Calculated properties

Task: estimate the r²SCAN+U, with HSE06's ε∞ result for MnMgBi$_{2}$O$_{6}$ in #15.
Answer: highest zone-centre phonon wavenumber with the longitudinal-optical (LO) correction 667 cm⁻¹ and greatest of the three principal refractive indices 2.53

Q: What does r²SCAN+rVV10, with HSE06's ε∞ give for InGd$_{3}$O$_{6}$ in #148?
A: The highest zone-centre phonon wavenumber with the longitudinal-optical (LO) correction is 615 cm⁻¹ and the total width of the hyperbolic bands is 120 cm⁻¹.

Q: What does r²SCAN+U, with HSE06's ε∞ give for Fe2WO6 in Pbcn?
A: The highest zone-centre phonon wavenumber with the longitudinal-optical (LO) correction is 894 cm⁻¹.

Task: estimate the r²SCAN+U, with HSE06's ε∞ result for Rb2NaMnF6 in I4/mmm.
Answer: highest zone-centre phonon wavenumber with the longitudinal-optical (LO) correction 614 cm⁻¹ and static birefringence 0.02

Q: What does r²SCAN+U, with HSE06's ε∞ give for MoTaCa$_{2}$O$_{6}$ in #14?
A: The highest zone-centre phonon wavenumber with the longitudinal-optical (LO) correction is 805 cm⁻¹ and the greatest of the three principal refractive indices is 2.20.

Q: What does r²SCAN+U, with HSE06's ε∞ give for VMnBiO$_{5}$ in #2?
A: The highest zone-centre phonon wavenumber with the longitudinal-optical (LO) correction is 913 cm⁻¹ and the greatest of the three principal refractive indices is 2.20.

Task: estimate the r²SCAN+U, with HSE06's ε∞ result for Li$_{2}$CrCO$_{7}$P in #4.
Answer: highest zone-centre phonon wavenumber with the longitudinal-optical (LO) correction 1711 cm⁻¹

Q: What does r²SCAN+U, with HSE06's ε∞ give for W$_{3}$Gd$_{2}$O$_{12}$ in #60?
A: The highest zone-centre phonon wavenumber with the longitudinal-optical (LO) correction is 1013 cm⁻¹ and the static birefringence is 0.0821.

Task: estimate the r²SCAN+U+rVV10, with HSE06's ε∞ result for β-Mo$_{3}$Fe$_{2}$O$_{12}$.
Answer: highest zone-centre phonon wavenumber with the longitudinal-optical (LO) correction 1007 cm⁻¹ and static birefringence 0.173

Task: estimate the r²SCAN+U, with HSE06's ε∞ result for MgNiGe2O6 in C2/c.
Answer: highest zone-centre phonon wavenumber with the longitudinal-optical (LO) correction 890 cm⁻¹ and greatest of the three principal refractive indices 1.86

Task: estimate the r²SCAN, with HSE06's ε∞ result for MnMg$_{3}$S$_{4}$ in #215.
Answer: highest zone-centre phonon wavenumber with the longitudinal-optical (LO) correction 420 cm⁻¹

Q: What does r²SCAN+U, with HSE06's ε∞ give for Mg2CoNb2O8 in C2/c?
A: The highest zone-centre phonon wavenumber with the longitudinal-optical (LO) correction is 865 cm⁻¹.

Q: What does r²SCAN+U, with HSE06's ε∞ give for WMn$_{3}$O$_{6}$ in #148?
A: The highest zone-centre phonon wavenumber with the longitudinal-optical (LO) correction is 806 cm⁻¹.

Task: estimate the r²SCAN+U, with HSE06's ε∞ result for Fe$_{11}$O$_{12}$ in #2.
Answer: highest zone-centre phonon wavenumber with the longitudinal-optical (LO) correction 607 cm⁻¹ and greatest of the three principal refractive indices 2.50

Q: What does r²SCAN+U, with HSE06's ε∞ give for Ti$_{4}$Fe$_{3}$CaO$_{12}$ in #204?
A: The highest zone-centre phonon wavenumber with the longitudinal-optical (LO) correction is 774 cm⁻¹ and the greatest of the three principal refractive indices is 2.40.

Task: estimate the r²SCAN+U, with HSE06's ε∞ result for orthorhombic Nb$_{2}$CuO$_{6}$.
Answer: highest zone-centre phonon wavenumber with the longitudinal-optical (LO) correction 925 cm⁻¹ and greatest of the three principal refractive indices 2.24

Task: estimate the r²SCAN+U, with HSE06's ε∞ result for Ni$_{4}$BaO$_{8}$ in #166.
Answer: highest zone-centre phonon wavenumber with the longitudinal-optical (LO) correction 670 cm⁻¹ and greatest of the three principal refractive indices 2.67

Task: estimate the r²SCAN+U, with HSE06's ε∞ result for MgMo2O5 in Cmcm.
Answer: highest zone-centre phonon wavenumber with the longitudinal-optical (LO) correction 837 cm⁻¹ and static birefringence 0.534

Task: estimate the r²SCAN+U, with HSE06's ε∞ result for almandine (Al$_{2}$Fe$_{3}$Si$_{3}$O$_{12}$).
Answer: highest zone-centre phonon wavenumber with the longitudinal-optical (LO) correction 1041 cm⁻¹

Task: estimate the r²SCAN+U, with HSE06's ε∞ result for Ti$_{5}$Fe$_{7}$O$_{18}$ in #1.
Answer: highest zone-centre phonon wavenumber with the longitudinal-optical (LO) correction 752 cm⁻¹ and greatest of the three principal refractive indices 2.51

Q: What does r²SCAN, with HSE06's ε∞ give for YGd$_{3}$O$_{6}$ in #148?
A: The highest zone-centre phonon wavenumber with the longitudinal-optical (LO) correction is 614 cm⁻¹ and the static birefringence is 0.25.

Task: estimate the r²SCAN, with HSE06's ε∞ result for SnMnCd$_{2}$O$_{6}$ in #146.
Answer: highest zone-centre phonon wavenumber with the longitudinal-optical (LO) correction 660 cm⁻¹ and static birefringence 0.173

Q: What does r²SCAN, with HSE06's ε∞ give for FeLa$_{3}$O$_{6}$ in #36?
A: The highest zone-centre phonon wavenumber with the longitudinal-optical (LO) correction is 641 cm⁻¹.

Q: What does r²SCAN+U, with HSE06's ε∞ give for FeMnY$_{2}$O$_{6}$ in #14?
A: The highest zone-centre phonon wavenumber with the longitudinal-optical (LO) correction is 690 cm⁻¹.